First-principles data

Q: What does PBE give for Co₉Fe [P6̄m2] (at 4.5 gigapascals)?
A: The volume per atom is 10.7 A^3/atom.

Q: What does PBEsol give for HfO₈Ti₂W [Cmmm] (remark: doubtful; without LO-TO splitting)?
A: The maximum zone-center phonon frequency (no LO-TO splitting) is 704 1/cm.

Q: What does LDA give for HgPbSeTe [R3m] (at 0.5 gigapascals)?
A: The electronic density of states near the Fermi level (within about 0.2 eV) is 0.296 states/eV per atom and the ⟨v_F⟩ is 6.481 10⁵ m/s.

Q: What does SevenNet-l3i5 (machine-learned potential) give for cubic BH₄K [F4̄3m] (-1% strain applied along the [110] axis)?
A: The E_strain is 0.070 meV per atom and the σ (uniaxial, tension positive) is -0.180 GPa.

Task: estimate the PET-OMat-S (machine-learned potential) result for Bi₆Cd₈CsNa [Pmmm] (biaxially strained by +1.5% in the (001) plane).
Answer: volume per atom 34.1 A^3/atom

Q: What does MACE-MPA-0 (machine-learned potential) give for ordered In₀.₅Al₁.₅O₃ [R3] (biaxially strained by -1% in the (0001) plane)?
A: The E_strain is 2.906 meV per atom and the half-trace of the in-plane stress tensor (compression negative) is -4.880 GPa.

Task: estimate the vdW-DF-cx result for MnP-type FeP.
Answer: largest single-site spin moment (m_max) 0.593 Bohr magnetons
As measured, it has an ordered moment of 0.46 μB (for Fe, 4.2 K, Fe I site).

Task: estimate the MACE-MPA-0+D3(BJ) (machine-learned potential) result for ordered In₀.₆Al₀.₄As [Cm] (remark: without LO-TO splitting).
Answer: maximum zone-center phonon frequency (no LO-TO splitting) 350 1/cm

Q: What does PBE+U give for Ca₂O₇SrV₂ [Cmcm]?
A: The magnetic moment is 0.00 Bohr magnetons per atom.

Q: What does PBE give for Na₂O [Pn3̄m]?
A: The elastic stiffness c11 is 26.88 GPa, the elastic stiffness c12 is 30.38 GPa and the elastic stiffness c44 is 14.24 GPa.

Q: What does r2SCAN give for As₄IKO₆ [P6/mmm]?
A: The lowest Γ-point phonon frequency excluding acoustic modes (imaginary reported as negative) is 41.40 1/cm.

Task: estimate the LDA result for In₄Pd₃ [I4/mmm].
Answer: ΔE_f -0.43 eV per atom